Crystal; Symmetry; Case; Theory; Remark; Magnetic moment [μB/atom]; experiment
Mn4Co8Zn3In; Pm-3m; -; DFT (r2SCAN); -; 1.5; -
trigonal Fe₇Co₂; P3̄m1; -; DFT (r2SCAN); -; 2.5; -
Rb2RuCl4Br2; I4/mmm; -; DFT-PBEsol; -; 0.2; -
tetragonal CoPt; P4/nmm; -; hybrid DFT (HSE06); doubtful: the cells may be in different spin or electronic states, so their differences needn't come from the stated change; 1.3; CoPt (CuAu type, P4/mmm): saturation moment per atom 1 μB (0 K, ordered state)
monoclinic Hf₃VS₄Se₄; Pm; two-dimensional crystal, 1L; r2SCAN+D3(BJ); -; 0.1; -
orthorhombic Co₈Fe₅RuNi₂; Fmm2; -; DFT-PBEsol; -; 1.6; -
hexagonal ScMnGe (101̄0) surface; P6̄2m; slab thickness = 5.6 Å; DFT-PBEsol; -; 0.9; -
monoclinic Fe₃CuSb₄Te₄; Pm; -; SOGGA; not the ground state; 0.6; -
cubic Y₂RuCo (110) surface; Fm3̄m; slab thickness = 7.1 Å; DFT-PBEsol; -; 0.3; -
rhombohedral CrSb₃S₈; R3̄m; -; r2SCAN+rVV10+SOC; -; 0.2; -
tetragonal CrMnAl₂ (110) surface; P4mm; slab thickness = 4.1 Å; PBEsol+SOC; -; 0.1; -
tetragonal potassium manganese chloride (100) surface; P4/mbm; slab thickness = 3.4 Å; BLYP; not the ground state; 1.0; -
tetragonal CrAl₂ (001) surface; I4₁/amd; slab thickness = 17.3 Å; DFT (LDA); -; 0.9; -
CoAuIn; P3m1; (11-20) surface, 8.9 Å film; DFT-PBEsol; -; 0.5; -
tetragonal MoIr₂Co (100) surface; I4/mmm; slab thickness = 3.8 Å; DFT (r2SCAN); -; 0.6; -
orthorhombic MnFeGe (100) surface; Pnma; slab thickness = 12.8 Å; HISS; -; 2.1; -
Cs2NaMnH6; P-3m1; (11-20) surface, 6.2 Å film; hybrid DFT (HSE06); -; 0.2; -
Zn2VO4; C2/m; (100) surface, 15.2 Å film; DFT (r2SCAN); -; 0.1; -
orthorhombic Ni₂Co₅Ru₃; Amm2; -; DFT-PBEsol; -; 0.6; -
monoclinic MnFeTi₃O₈; Cm; -; SOGGA; not the ground state; 0.7; -
orthorhombic CoC₄N₂H₄Cl₂; Cmmm; two-dimensional crystal, 1L; rVV10; -; 0.1; -
CsScMnBr6; P312; -; DFT-PBEsol; -; 0.6; -
orthorhombic PuZnGa; Imma; -; LDA+SOC; -; 1.5; -
trigonal manganese(II) fluorosulfate; P3̄; -; mTASK; -; 0.5; -
rhombohedral CoNi₄ (101̄1) surface; R3̄m; slab thickness = 4.2 Å; DFT (r2SCAN); -; 1.0; -
tetragonal Cs₄CrTe₄ (110) surface; I4̄2m; slab thickness = 5.3 Å; DFT-PBEsol; -; 0.2; -
MnRuIrGe; F-43m; (110) surface, 6.3 Å film; hybrid DFT (HSE06); -; 1.0; -
rhombohedral PtPdNi₂ (112̄0) surface; R3m; slab thickness = 4.0 Å; hybrid DFT (HSE06); -; 0.7; -
tetragonal Fe₅SiGe₂; I4/mmm; -; DFT-PBEsol; -; 0.5; -
orthorhombic MgTbNi; Cmcm; -; hybrid DFT (HSE06); -; 2.1; -
orthorhombic Fe₄Co₃NiPt₄; Imm2; -; GAM; -; 1.7; -
orthorhombic IrCoNiAl₃ (010) surface; Amm2; slab thickness = 4.1 Å; DFT (r2SCAN); -; 0.3; -